Simulation summary

## orthorhombic Pt₃PdHf₂ (space group #26)
DFT-r2SCAN results
unscreened Drude ħω_p: 2.01 eV
minimum unscreened ħω_p over polarizations: 1.92 eV
lowest plasmon energy: 13.24 eV
solar absorptance αs (opaque): 46 %
T_vis of a 10 nm film: 24 %
hyperbolic spectral bandwidth Δ(ħω): 0.00 eV

## orthorhombic Cu₆Pd₆La (space group #71)
DFT-r2SCAN results
unscreened Drude ħω_p: 4.01 eV
minimum unscreened ħω_p over polarizations: 3.64 eV
lowest plasmon energy: 7.96 eV
plasmonic figure of merit −ε′/ε″ at 633 nm: 0.24
solar absorptance αs (opaque): 39 %
T_vis of a 10 nm film: 26 %

## tetragonal In₃Rh₄Y (space group #123)
DFT-r2SCAN results
unscreened Drude ħω_p: 3.29 eV
lowest plasmon energy: 12.60 eV
solar absorptance αs (opaque): 47 %
T_vis of a 10 nm film: 24 %
hyperbolic spectral bandwidth Δ(ħω): 0.00 eV
mean ε2 over 800–2500 nm (interband only, no Drude term): 31

## hexagonal Al₅PdY₃ (space group #189)
DFT-r2SCAN results
unscreened Drude ħω_p: 3.13 eV
minimum unscreened ħω_p over polarizations: 3.01 eV
lowest plasmon energy: 14.27 eV
solar absorptance αs (opaque): 46 %
T_vis of a 10 nm film: 21 %
hyperbolic spectral bandwidth Δ(ħω): 0.00 eV

## trigonal Bi₂Zr₄AsP (space group #164)
DFT-r2SCAN results
unscreened Drude ħω_p: 2.26 eV
minimum unscreened ħω_p over polarizations: 1.96 eV
lowest plasmon energy: 17.44 eV
solar absorptance αs (opaque): 48 %
T_vis of a 10 nm film: 26 %
hyperbolic spectral bandwidth Δ(ħω): 0.00 eV

## RhZn4 (space group I4/m)
DFT-r2SCAN results
unscreened Drude ħω_p: 5.97 eV
minimum unscreened ħω_p over polarizations: 5.91 eV
lowest plasmon energy: 14.36 eV
plasmonic figure of merit −ε′/ε″ at 633 nm: 0.16
solar absorptance αs (opaque): 39 %
T_vis of a 10 nm film: 23 %

## hexagonal AlTi₄C₂P (space group #187)
DFT-r2SCAN results
unscreened Drude ħω_p: 3.90 eV
minimum unscreened ħω_p over polarizations: 2.60 eV
lowest plasmon energy: 17.13 eV
solar absorptance αs (opaque): 49 %
T_vis of a 10 nm film: 27 %
hyperbolic spectral bandwidth Δ(ħω): 0.00 eV

## cubic Cu₄NiZr (space group #216)
DFT-r2SCAN results
unscreened Drude ħω_p: 2.81 eV
lowest plasmon energy: 9.37 eV
plasmonic figure of merit −ε′/ε″ at 633 nm: 0.27
solar absorptance αs (opaque): 39 %
T_vis of a 10 nm film: 22 %
mean ε2 over 800–2500 nm (interband only, no Drude term): 44

## cubic Ga₁₂Mg (space group #204)
DFT-r2SCAN results
unscreened Drude ħω_p: 9.06 eV
lowest plasmon energy: 13.71 eV
plasmonic figure of merit −ε′/ε″ at 633 nm: 2.7
solar absorptance αs (opaque): 9 %
T_vis of a 10 nm film: 10 %
mean ε2 over 800–2500 nm (interband only, no Drude term): 102

## La3Sn4Bi (space group I4/mcm)
DFT-r2SCAN results
unscreened Drude ħω_p: 2.41 eV
minimum unscreened ħω_p over polarizations: 2.14 eV
lowest plasmon energy: 12.88 eV
solar absorptance αs (opaque): 45 %
T_vis of a 10 nm film: 21 %
hyperbolic spectral bandwidth Δ(ħω): 0.00 eV

## rhombohedral In₄ScY₂La (space group #166)
DFT-r2SCAN results
unscreened Drude ħω_p: 3.61 eV
lowest plasmon energy: 12.26 eV
plasmonic figure of merit −ε′/ε″ at 633 nm: 0.24
solar absorptance αs (opaque): 40 %
T_vis of a 10 nm film: 21 %
hyperbolic spectral bandwidth Δ(ħω): 0.00 eV

## Y2NiCuC (space group P4/mmm)
DFT-r2SCAN results
unscreened Drude ħω_p: 4.42 eV
minimum unscreened ħω_p over polarizations: 3.81 eV
lowest plasmon energy: 13.66 eV
solar absorptance αs (opaque): 47 %
T_vis of a 10 nm film: 33 %
hyperbolic spectral bandwidth Δ(ħω): 0.00 eV